| Compound | Symmetry | System | Functional | Remark | Result |
|---|---|---|---|---|---|
| 4H-SiC | P63mc | carbon divacancy, 4H polytype, charge +1, spin 1/2, on the hexagonal site of C and the quasi-cubic site of C, about Cs symmetry, nucleus: C with 4 Si at 1.86 to 1.90 Å, 1.86 Å from the atom with the most spin, mean of 2 alike | r²SCAN on HSE06 geometries | in a test radical the isotropic part was over 25% off the all-electron value | isotropic ¹³C hyperfine coupling constant 31.0 MHz; dipolar part of the ¹³C hyperfine interaction, (A∥ − A_iso)/2 5.69 MHz |
| cubic diamond (C) | - | carbon self-interstitial next to a carbon self-interstitial, charge +1, spin 1/2, about C2h symmetry, nucleus: C with 4 C at 1.51 to 1.55 Å, 2.13 Å from the atom with the most spin, mean of 4 alike | HSE | - | isotropic ¹³C hyperfine coupling constant 32.0 MHz; dipolar part of the ¹³C hyperfine interaction, (A∥ − A_iso)/2 4.13 MHz; N↑ − N↓ in the atom's Voronoi cell 0.030 electrons; s-projected spin magnetization within the atom's PAW sphere 0.005 electrons; integrated p spin density inside the atomic PAW sphere 0.019 electrons |
| β-Si3N4 | P63/m | carbon substituting for nitrogen next to interstitial oxygen, charge 0, spin 1/2, on the N site with 3 Si at a mean 1.74 Å, about Cs symmetry, nucleus: C with 1 O at 1.37 Å and 3 Si at 1.85 to 1.89 Å, part of the defect, 1.37 Å from the atom with the most spin | HSE | - | isotropic ¹³C hyperfine coupling constant -20.8 MHz; dipolar part of the ¹³C hyperfine interaction, (A∥ − A_iso)/2 13.2 MHz; N↑ − N↓ in the atom's Voronoi cell 0.128 electrons; s-projected spin magnetization within the atom's PAW sphere -0.001 electrons; integrated p spin density inside the atomic PAW sphere 0.055 electrons |